Rb$_2$Ba$_6$CuTa$_3$Nb$_6$O$_{30}$ (P2/m) | DFT-r2SCAN | net spin moment: 0.00 μ_B/atom
CeIn$_5$(BO$_3$)$_6$ (P-3) | DFT-r2SCAN (remark: the magnetic order is undecided) | net spin moment: 0.03 μ_B/atom
LuW$_2$SiS$_7$ (P312) | HSE06+D3 | net spin moment: 0.00 μ_B/atom
Ca$_{10}$V$_6$O$_{25}$ (calcium vanadium oxide) (P1) | DFT-r2SCAN | net spin moment: 0.00 μ_B/atom
K8Na7MoC16 (Pm) | DFT-r2SCAN (remark: the magnetic order is undecided) | net spin moment: 0.03 μ_B/atom
Ta3Ir4Al2Sb3 (P-42m) | r2SCAN+rVV10 | net spin moment: 0.00 μ_B/atom
CdAl$_6$B$_{10}$ (cadmium aluminum boride) (P-6m2) | DFT-r2SCAN | net spin moment: 0.00 μ_B/atom
Nb$_4$CuC$_3$Bi (P3m1) | DFT-r2SCAN | net spin moment: 0.00 μ_B/atom
Ga10O14S (C2/m) | DFT-r2SCAN | net spin moment: 0.00 μ_B/atom
Cu$_3$ZnInSnO$_6$ (C2) | DFT-HSE06 | net spin moment: 0.00 μ_B/atom
lead(II) oxide (PbO) (P-43m) | DFT-r2SCAN | net spin moment: 0.00 μ_B/atom
SmCo₂Ge₂ (I4/mmm, no. 139) | DFT-r2SCAN (remark: 4f moments left out) | net spin moment: 0.00 μ_B/atom
Ta$_8$InTe (tantalum indium telluride) (P4/nmm) | r2SCAN+rVV10 | net spin moment: 0.00 μ_B/atom
Ca$_2$RhH$_6$ (calcium rhodium hydride) (Fm-3m) | DFT-r2SCAN | net spin moment: 0.00 μ_B/atom
Ni$_3$As$_5$ (nickel arsenide) (Cmc2$_1$) | DFT-r2SCAN | net spin moment: 0.00 μ_B/atom
HfSnO$_4$ (hafnium tin oxide) (Pmma) | DFT-r2SCAN | net spin moment: 0.00 μ_B/atom